DFT results

Crystal; Symmetry; Method; Remark; Enthalpy of formation [eV per atom]
orthorhombic Ir6Rh6TiAl3; No. 42; PET-OMAD-S (machine-learned potential); -; -0.49
tetragonal TiNbMoZn; No. 99; r2SCAN meta-GGA; -; -0.16
tetragonal Zr5Ga3; No. 140; PET-OMAD-S (machine-learned potential); -; -0.55
Y4Co2NiGa; Pmm2; WC; doubtful: it includes the strain energy of another functional's geometry; -0.34
cubic ordered Mg0.5Zn0.5Sc; No. 225; GGA-PBEsol; -; -0.17
NbRh8; I4/mmm; r2SCAN+rVV10; -; -0.24
orthorhombic Ti2MoCo3Si3; No. 38; TM; doubtful: it includes the strain energy of another functional's geometry; -0.77
trigonal Co6PdNi; No. 156; r2SCAN+rVV10; doubtful: it includes the strain energy of another functional's geometry; 0.05
tetragonal WRhPt; No. 107; PET-OMat-S (machine-learned potential); -; -0.25
monoclinic Hf3ZrPt4Ga2Bi2; No. 5; PET-OMAD-S (machine-learned potential); -; -0.83
NbIr8; I4/mmm; r2SCAN meta-GGA; -; -0.25
trigonal Ti6SiC2F6; No. 162; rev-vdW-DF2; -; -2.05
trigonal La3Al5SnO14; No. 150; GGA-PBEsol; -; -3.11
tetragonal LaCoNiAs2; No. 119; HSE06 hybrid DFT; doubtful: it includes the strain energy of another functional's geometry; -0.89
Ir2Rh2Zn2AlIn; P-42m; r2SCAN meta-GGA; -; -0.53
tetragonal Ta2V2Cr7WMo4; No. 121; MACE-MPA-0 (machine-learned potential); -; 0.04
monoclinic Ag2In2STe2Se; No. 5; TM; doubtful: this method may have relaxed the cell to another structure than the given one; -0.26
tetragonal GdCu2Ge2; No. 139; GGA-PBEsol; -; -0.57
orthorhombic K4AgAu3C8; No. 69; r2SCAN+D3(BJ); doubtful: it includes the strain energy of another functional's geometry; 0.24
monoclinic Ti3Ir2CoInGaAl; No. 6; GGA-PBEsol; -; -0.66
monoclinic Ta2WGe3Si3; No. 5; OFR2; doubtful: it includes the strain energy of another functional's geometry; -0.20
triclinic Cu4Cd2Si2Te5S3; No. 1; HSE06 hybrid DFT; -; -0.39
cubic Cd4Au4InSn3; No. 215; PET-OMat-S (machine-learned potential); -; -0.21
La2RhSe; R-3m; GGA-PBEsol; -; -1.26